Calculated properties

When a surface Si atom (bonded to 3 Co and 3 Si, and to Cl of the adsorbate; 0.1 Å below the adsorbate-free surface's top heavy atom) beside adsorbed atomic Cl on clean CoSi2(111) surface with Si–Co–Si trilayer termination (coverage 0.91 per nm²) is calculated with r²SCAN+rVV10, the minimum bond distance r_min(Si–Co) is 2.22 angstrom, the length of the longest silicon–cobalt bond is 2.33 angstrom, the shortest Si-Si bond distance is 2.55 angstrom, the d_max(Si–Si) is 2.59 angstrom and the interatomic distance of the Si-Cl bond (substrate to adsorbate) is 2.16 angstrom.